{"compound": "NaPS2", "space_group": "C2/c, No. 15", "method": "LDA", "formation energy [eV per atom]": -0.7}
{"compound": "AgZnVO4", "space_group": "I-4", "method": "HSE06", "formation energy [eV per atom]": -1.7}
{"compound": "Ni3Sb", "space_group": "P6_3/mmc, No. 194", "method": "r²SCAN", "formation energy [eV per atom]": -0.1, "measured": "Ni3Sb (δ, Pmmn): formation enthalpy = -75.3 kJ/mol, or -0.195 eV/atom"}
{"compound": "Sn2GeSSe5", "space_group": "P3m1", "method": "rVV10", "formation energy [eV per atom]": -0.2}
{"compound": "RbK2H2F", "space_group": "I4/mmm, No. 139", "method": "r²SCAN", "formation energy [eV per atom]": -1.1}
{"compound": "Li2GeO3", "space_group": "Cmc2_1, No. 36", "method": "r²SCAN", "formation energy [eV per atom]": -2.2}
{"compound": "ordered Ba2NCl0.5I0.5", "space_group": "R-3m, No. 166", "method": "r²SCAN+D4", "remark": "doubtful: it includes the strain energy of another functional's geometry", "formation energy [eV per atom]": -1.5}
{"compound": "Ag5H4F", "space_group": "R-3m", "method": "PBEsol", "formation energy [eV per atom]": 0.0}
{"compound": "BaRhCl6", "space_group": "R-3m, No. 166", "method": "PBEsol", "formation energy [eV per atom]": -1.3}
{"compound": "NaLiScMnSe4", "space_group": "P2/m", "method": "r²SCAN", "formation energy [eV per atom]": -1.4}
{"compound": "Al5PAsSb3", "space_group": "Imm2", "method": "LDA", "remark": "doubtful: it includes the strain energy of another functional's geometry", "formation energy [eV per atom]": -0.3}
{"compound": "Cs2MgGeTe4", "space_group": "I-42m, No. 121", "method": "SCAN", "remark": "doubtful: it includes the strain energy of another functional's geometry", "formation energy [eV per atom]": -0.8}
{"compound": "TiGe2O6", "space_group": "P-31m", "method": "SevenNet-0 (machine-learned potential)", "formation energy [eV per atom]": -2.1}
{"compound": "Pt5AlP", "space_group": "P4/mmm, No. 123", "method": "LDA", "remark": "doubtful: it includes the strain energy of another functional's geometry", "formation energy [eV per atom]": -0.6}
{"compound": "MgPb2HgTe4", "space_group": "P2/m", "method": "PBEsol", "formation energy [eV per atom]": -0.4}
{"compound": "Sr2AgGa3", "space_group": "P-6m2, No. 187", "method": "SevenNet-0 (machine-learned potential)", "formation energy [eV per atom]": -0.4}
{"compound": "Al5N2PAs2", "space_group": "R3m, No. 160", "method": "HSE06", "remark": "doubtful: it includes the strain energy of another functional's geometry", "formation energy [eV per atom]": -0.6}
{"compound": "Y2CoGa3", "space_group": "Cm, No. 8", "method": "PET-OMat-S (machine-learned potential)", "formation energy [eV per atom]": -0.6}
{"compound": "K2CdSnS4", "space_group": "C2, No. 5", "method": "PBEsol", "formation energy [eV per atom]": -0.9}
{"compound": "AgHgInSe3", "space_group": "Cm, No. 8", "method": "PBEsol", "formation energy [eV per atom]": -0.3}
{"compound": "CsHTe", "space_group": "P2_1/m, No. 11", "method": "LDA", "remark": "doubtful: it includes the strain energy of another functional's geometry", "formation energy [eV per atom]": -0.5}
{"compound": "Zr2GaN", "space_group": "P6_3/mmc, No. 194", "method": "PBEsol", "formation energy [eV per atom]": -1.3}
{"compound": "YScGa2", "space_group": "Amm2, No. 38", "method": "MS-B86bl", "formation energy [eV per atom]": -0.7}
{"compound": "Mg2Sc2Si2O", "space_group": "I4/mmm, No. 139", "method": "HSE06", "remark": "doubtful: it includes the strain energy of another functional's geometry", "formation energy [eV per atom]": -1.1}
{"compound": "ordered Ba0.5Sr1.5PtI", "space_group": "Pm, No. 6", "method": "PBEsol", "formation energy [eV per atom]": -1.2}
{"compound": "SrMoSe4", "space_group": "I4_1/a, No. 88", "method": "PBEsol", "formation energy [eV per atom]": -0.7}
{"compound": "In6GaPAs6", "space_group": "R3m, No. 160", "method": "HSE06", "remark": "doubtful: it includes the strain energy of another functional's geometry", "formation energy [eV per atom]": -0.3}
{"compound": "Rh2SbAsSe2", "space_group": "P2_1, No. 4", "method": "optB86b-vdW", "remark": "doubtful: it includes the strain energy of another functional's geometry", "formation energy [eV per atom]": -0.5}
{"compound": "Zr4Si2CN", "space_group": "P-3m1, No. 164", "method": "optB86b-vdW", "formation energy [eV per atom]": -1.1}
{"compound": "ZnY2Sc", "space_group": "P4/mmm, No. 123", "method": "HSE06", "formation energy [eV per atom]": -0.1}
{"compound": "FePb2", "space_group": "P4_2/mnm, No. 136", "method": "r²SCAN", "remark": "not the ground state", "formation energy [eV per atom]": 0.4}
{"compound": "HfIrGe", "space_group": "P-6m2, No. 187", "method": "r²SCAN", "formation energy [eV per atom]": -0.8}